crystal  case  theory  remark  result
bare Cu(111) slab  reaction Hf(NO3)4 → HfN4O12* (with its ring open) at a full inhibitor layer of acetic acid (bound by AcOH → C2H3O2* + ½ H2; 6.7 per nm²), less one molecule per cell,, 10 Pa gas pressure, 1.48 nm² cell  transition-state theory on optB88-vdW//r2SCAN+rVV10  not checked against measurements; the inhibitors move aside, over an unknown barrier; the top may be a constrained point on the way into the layer; with estimated vibrations  log10 of the net rate per site in s⁻¹ at 150 °C, ignoring competing reactions 3.1; log10 of the net rate per site in s⁻¹ at 250 °C, ignoring competing reactions 2.1; log10 of the net rate per site in s⁻¹ at 350 °C, ignoring competing reactions -0.2
OH-terminated amorphous Al2O3 (7.2 OH nm⁻²)  reaction MoCl5 → MoCl4* + Cl* at a full inhibitor layer of 1,2,4-triazole (bound by triazole + OH* → C2H2N3* + H2O; 2.7 per nm²), 10 Pa gas pressure, 1.11 nm² cell  transition-state theory on r2SCAN+rVV10  not checked against measurements; from a constrained structure, not a true saddle; one patch of a glass that a learned potential made; the product can fall back, so it assumes a further step that takes 1 s; the slab has a lower form; the top may be a constrained point on the way into the layer; with estimated vibrations  log10 of the net rate per site in s⁻¹ at 250 °C, ignoring competing reactions -1.5; log10 of the net rate per site in s⁻¹ at 400 °C, ignoring competing reactions -2.2; log10 of the net rate per site in s⁻¹ at 550 °C, ignoring competing reactions -4.2
bare Ru(0001)  reaction Ru(tmm)(CO)3 → Ru(tmm)(CO)2* + CO* (Ru(tmm)(CO)3 = tricarbonyl(trimethylenemethane)ruthenium) at a full inhibitor layer of HCOOH (bound by HCOOH → CHO2* + ½ H2; 7.6 per nm²), less one molecule per cell,, 1.57 nm² cell, gas at 10 Pa  transition-state theory on r2SCAN+rVV10  not checked against measurements; from a constrained structure, not a true saddle; the inhibitors move aside, over an unknown barrier; the product can fall back, so it assumes a further step that takes 1 s; the top may be a constrained point on the way into the layer; with estimated vibrations  log10 of the net rate per site in s⁻¹ at 150 °C, ignoring competing reactions -7.9; log10 of the net rate per site in s⁻¹ at 250 °C, ignoring competing reactions -9.1; log10 of the net rate per site in s⁻¹ at 350 °C, ignoring competing reactions -9.9
OH-terminated amorphous SiO2 (4.1 OH nm⁻²)  reaction [CHO2]* + Ru(EtCp)2 → EtCp* + [CHO2]Ru(EtCp) (Ru(EtCp)2 = bis(ethylcyclopentadienyl)ruthenium) at a full inhibitor layer of HCOOH (bound by HCOOH + OH* → CHO2* + H2O; 4.1 per nm²), less one molecule per cell,, 10 Pa gas pressure, 1.45 nm² cell  transition-state theory on r2SCAN+rVV10  not checked against measurements; from a constrained structure, not a true saddle; one patch of a glass that a learned potential made; the constraint may raise the top; the separated products may be too high; the slab has a lower form; with estimated vibrations  log10 of the net rate per site in s⁻¹ at 150 °C, ignoring competing reactions -37.4; log10 of the net rate per site in s⁻¹ at 250 °C, ignoring competing reactions -30.9; log10 of the net rate per site in s⁻¹ at 350 °C, ignoring competing reactions -26.5
bare TiN(100)  reaction MoOF4 → MoOF4* (between the inhibitors) at a full inhibitor layer of butanethiol (bound by BuSH → C4H9S* + ½ H2; 5.6 per nm²), less one molecule per cell,, 1.78 nm² cell, gas at 10 Pa  transition-state theory on r2SCAN+rVV10  not checked against measurements; from a constrained structure, not a true saddle; other bonds change too; the adsorbed precursor is ionized, so this holds only at about one per cell; the product can fall back, so it assumes a further step that takes 1 s; the reference layer relaxed to a lower form; the top may be a constrained point on the way into the layer; with estimated vibrations  log10 of the net rate per site in s⁻¹ at 250 °C, ignoring competing reactions 3.3; log10 of the net rate per site in s⁻¹ at 400 °C, ignoring competing reactions 1.4; log10 of the net rate per site in s⁻¹ at 550 °C, ignoring competing reactions -1.4
amorphous Si3N4 with 4.3 NH2 and 4.3 NH per nm²  reaction N-H* + IiPr → N* and (IiPr·H)* (IiPr = 1,3-diisopropylimidazol-2-ylidene), 2.33 nm² cell, gas at 10 Pa  transition-state theory on ωB97M-V//r2SCAN+rVV10  r2SCAN+rVV10 missed its lab check on sticking probabilities; its edge-sharing tetrahedra may be unusually reactive; one patch of a glass that a learned potential made; the product can fall back, so it assumes a further step that takes 1 s; the slab has a lower form  log10 of the net rate per site in s⁻¹ at 150 °C, ignoring competing reactions -5.5; log10 of the net rate per site in s⁻¹ at 250 °C, ignoring competing reactions -7.1; log10 of the net rate per site in s⁻¹ at 350 °C, ignoring competing reactions -8.2; log10 of the net rate per site in s⁻¹ at 450 °C, ignoring competing reactions -9.0
bare C54-phase TiSi2(001)  reaction Hf(NMe2)4 → Hf(NMe2)3* + NMe2* (Hf(NMe2)4 = tetrakis(dimethylamido)hafnium) at a full inhibitor layer of pyridine (bound by pyridine → C5H4N* + H*; 3.8 per nm²), 10 Pa gas pressure, 1.57 nm² cell  transition-state theory on rev-vdW-DF2//r2SCAN+rVV10  not checked against measurements; an unconfirmed saddle; the inhibitors move aside, over an unknown barrier; the product can fall back, so it assumes a further step that takes 1 s; the slab has a lower form; with estimated vibrations  log10 of the net rate per site in s⁻¹ at 150 °C, ignoring competing reactions -33.6; log10 of the net rate per site in s⁻¹ at 250 °C, ignoring competing reactions -29.4; log10 of the net rate per site in s⁻¹ at 350 °C, ignoring competing reactions -27.7
OH-terminated amorphous Ta2O5 (4.7 OH nm⁻²)  reaction [C4H9O3P]H* + HfCl4 → [C4H9O3P]HfCl3* + HCl at a full inhibitor layer of butylphosphonic acid (bound by BuPO3H2 + OH* → PC4H10O3* + H2O; 4.7 per nm²), 10 Pa gas pressure, 1.27 nm² cell  transition-state theory on HSE06-D3(BJ)//r2SCAN+rVV10  not checked against measurements; one patch of a glass that a learned potential made; the slab has a lower form; with estimated vibrations  log10 of the net rate per site in s⁻¹ at 150 °C, ignoring competing reactions -5.8; log10 of the net rate per site in s⁻¹ at 250 °C, ignoring competing reactions -4.9; log10 of the net rate per site in s⁻¹ at 350 °C, ignoring competing reactions -4.3
bare Mo(110) slab  reaction Mo(NMe2)4 → C8H23MoN4* + H* (by C-H scission; Mo(NMe2)4 = tetrakis(dimethylamido)molybdenum) at a full inhibitor layer of aniline (bound by aniline → C6H6N* + ½ H2; 2.6 per nm²), less one molecule per cell,, 10 Pa gas pressure, 1.54 nm² cell  transition-state theory on r2SCAN+rVV10  not checked against measurements; assumes that the H is carried off; its electronic state is in doubt; with estimated vibrations  log10 of the net rate per site in s⁻¹ at 150 °C, ignoring competing reactions 0.1; log10 of the net rate per site in s⁻¹ at 250 °C, ignoring competing reactions -0.9; log10 of the net rate per site in s⁻¹ at 350 °C, ignoring competing reactions -1.6
bare Pt(111)  reaction Hf(MeCp)2Me2 → C14H19Hf* + H* (by C-H scission; Hf(MeCp)2Me2 = dimethylbis(methylcyclopentadienyl)hafnium), 1.07 nm² cell, gas at 10 Pa  transition-state theory on optB88-vdW//r2SCAN+rVV10  r2SCAN+rVV10 missed its lab check on sticking probabilities; a lower path may exist; a lower, reacted state exists; assumes that the H is carried off; its electronic state is in doubt; with estimated vibrations  log10 of the net rate per site in s⁻¹ at 150 °C, ignoring competing reactions 4.1; log10 of the net rate per site in s⁻¹ at 250 °C, ignoring competing reactions 4.1; log10 of the net rate per site in s⁻¹ at 350 °C, ignoring competing reactions 4.0; log10 of the net rate per site in s⁻¹ at 450 °C, ignoring competing reactions 4.0
OH-terminated amorphous TiO2 (4.1 OH nm⁻²)  reaction O-H* + SiMe2(NMe2)2 → O-SiMe2(NMe2)* + HNMe2 (SiMe2(NMe2)2 = bis(dimethylamino)dimethylsilane), 10 Pa gas pressure, 1.46 nm² cell  transition-state theory on r2SCAN+rVV10  this method missed its lab check on sticking probabilities; one patch of a glass that a learned potential made; the saddle may be that of another motion  log10 of the net rate per site in s⁻¹ at 150 °C, ignoring competing reactions 4.2; log10 of the net rate per site in s⁻¹ at 250 °C, ignoring competing reactions 2.8; log10 of the net rate per site in s⁻¹ at 350 °C, ignoring competing reactions 1.5; log10 of the net rate per site in s⁻¹ at 450 °C, ignoring competing reactions 0.6
wurtzite CoO(0001) with 5.7 bridging OH per nm² (a model of cobalt's native oxide)  reaction O-H* + Hf(NMe2)4 → O-Hf(NMe2)3* + HNMe2 (Hf(NMe2)4 = tetrakis(dimethylamido)hafnium) at a full inhibitor layer of aniline (bound by aniline + OH* → C6H6N* + H2O; 3.6 per nm²), less one molecule per cell,, 1.40 nm² cell, gas at 10 Pa  transition-state theory on rev-vdW-DF2//r2SCAN+rVV10  not checked against measurements; other bonds change too; the reference layer relaxed to a lower form; this method nearly closes the oxide's gap; with estimated vibrations  log10 of the net rate per site in s⁻¹ at 150 °C, ignoring competing reactions -7.5; log10 of the net rate per site in s⁻¹ at 250 °C, ignoring competing reactions -7.1; log10 of the net rate per site in s⁻¹ at 350 °C, ignoring competing reactions -6.8
bare W(110) slab  reaction MoOCl4 → MoOCl3* + Cl*, 10 Pa gas pressure, 1.13 nm² cell  transition-state theory on rev-vdW-DF2//r2SCAN+rVV10  this method missed its lab check on sticking probabilities; an upper limit; no saddle was found  log10 of the net rate per site in s⁻¹ at 150 °C, ignoring competing reactions 4.2; log10 of the net rate per site in s⁻¹ at 250 °C, ignoring competing reactions 4.2; log10 of the net rate per site in s⁻¹ at 350 °C, ignoring competing reactions 4.1; log10 of the net rate per site in s⁻¹ at 450 °C, ignoring competing reactions 4.1
OH-terminated amorphous HfO2 (6.7 OH nm⁻²)  reaction [C2H3O2]* + HfCp2Cl2 → Cl* + [C2H3O2]Hf(C5H5)2Cl* (HfCp2Cl2 = dichlorobis(cyclopentadienyl)hafnium) at a full inhibitor layer of acetic acid (bound by AcOH + OH* → C2H3O2* + H2O; 6.7 per nm²), 10 Pa gas pressure, 1.19 nm² cell  transition-state theory on r2SCAN+rVV10  not checked against measurements; a higher saddle may lie on the way; an unconfirmed saddle; in the adsorbed product the ligand only bridges to the surface; one patch of a glass that a learned potential made; the product can fall back, so it assumes a further step that takes 1 s; with estimated vibrations  log10 of the net rate per site in s⁻¹ at 150 °C, ignoring competing reactions -18.7; log10 of the net rate per site in s⁻¹ at 250 °C, ignoring competing reactions -18.0; log10 of the net rate per site in s⁻¹ at 350 °C, ignoring competing reactions -17.6
H-covered Si0.5Ge0.5(100)-(2×1) in which both atoms of every dimer carry one H each  reaction Ge-H* + BCl3 → Ge-Cl* + BHCl2, 10 Pa gas pressure, 1.22 nm² cell  transition-state theory on optB88-vdW//r2SCAN+rVV10  r2SCAN+rVV10 missed its lab check on sticking probabilities; one random arrangement of the alloy  log10 of the net rate per site in s⁻¹ at 150 °C, ignoring competing reactions -0.7; log10 of the net rate per site in s⁻¹ at 250 °C, ignoring competing reactions -0.5; log10 of the net rate per site in s⁻¹ at 350 °C, ignoring competing reactions -0.3; log10 of the net rate per site in s⁻¹ at 450 °C, ignoring competing reactions -0.2
Cu2O(100) with 5.6 bridging OH per nm² (a model of copper's native oxide), carrying the product of O-H* + Ru(PhEt)(Et-chd) → O-Ru(PhEt)(Et-chd·H)*  reaction Ru(PhEt)(Et-chd·H)* + H2 → RuH(PhEt)* + Et-chd·H2, 10 Pa gas pressure, 1.43 nm² cell  transition-state theory on optB88-vdW//r2SCAN+rVV10  not checked against measurements; a lower path may exist; a spin crossing wasn't calculated; an unconfirmed saddle; its electronic state is in doubt; the path was followed in a higher electronic state; the saddle may be that of another motion; with estimated vibrations  log10 of the net rate per site in s⁻¹ at 150 °C, ignoring competing reactions -6.5; log10 of the net rate per site in s⁻¹ at 250 °C, ignoring competing reactions -4.5; log10 of the net rate per site in s⁻¹ at 350 °C, ignoring competing reactions -3.1; log10 of the net rate per site in s⁻¹ at 450 °C, ignoring competing reactions -2.1
H-terminated Si(100)-(2×1), one H per surface dimer atom  reaction [C4H10O3P]* + Ru(tmm)(CO)3 → [C4H10O3P]Ru(tmm)(CO)2* + CO (Ru(tmm)(CO)3 = tricarbonyl(trimethylenemethane)ruthenium) at a full inhibitor layer of butylphosphonic acid (bound by BuPO3H2 + H* → PC4H10O3* + H2; 5.1 per nm²), less one molecule per cell,, 10 Pa gas pressure, 1.18 nm² cell  transition-state theory on HSE06-D3(BJ)//r2SCAN+rVV10  not checked against measurements; from a constrained structure, not a true saddle; with estimated vibrations  log10 of the net rate per site in s⁻¹ at 150 °C, ignoring competing reactions -22.2; log10 of the net rate per site in s⁻¹ at 250 °C, ignoring competing reactions -17.8; log10 of the net rate per site in s⁻¹ at 350 °C, ignoring competing reactions -14.8
Mo native oxide, modeled as a-MoO3 with 4.1 OH/nm²  reaction Mo(cht)(CO)3 → Mo(cht)(CO)2* + CO (Mo(cht)(CO)3 = tricarbonyl(cycloheptatriene)molybdenum), 10 Pa gas pressure, 1.46 nm² cell  transition-state theory on optB88-vdW//r2SCAN+rVV10  r2SCAN+rVV10 missed its lab check on sticking probabilities; an electron probably moves on adsorption; an upper limit; from a constrained structure, not a true saddle; one patch of a glass that a learned potential made; with estimated vibrations  log10 of the net rate per site in s⁻¹ at 150 °C, ignoring competing reactions 2.4; log10 of the net rate per site in s⁻¹ at 250 °C, ignoring competing reactions 2.8; log10 of the net rate per site in s⁻¹ at 350 °C, ignoring competing reactions 2.5; log10 of the net rate per site in s⁻¹ at 450 °C, ignoring competing reactions 2.3
hydroxylated monoclinic ZrO2(-111), with 4.5 bridging OH per nm²  reaction O-H* + Ru(EtCp)2 → O-Ru(EtCp)* + EtCpH (Ru(EtCp)2 = bis(ethylcyclopentadienyl)ruthenium) at a full inhibitor layer of butanethiol (bound by BuSH + OH* → C4H9S* + H2O; 3.0 per nm²), 1.33 nm² cell, gas at 10 Pa  transition-state theory on optB88-vdW//r2SCAN+rVV10  not checked against measurements; from a constrained structure, not a true saddle; other bonds change too; with estimated vibrations  log10 of the net rate per site in s⁻¹ at 150 °C, ignoring competing reactions -31.3; log10 of the net rate per site in s⁻¹ at 250 °C, ignoring competing reactions -25.7; log10 of the net rate per site in s⁻¹ at 350 °C, ignoring competing reactions -21.9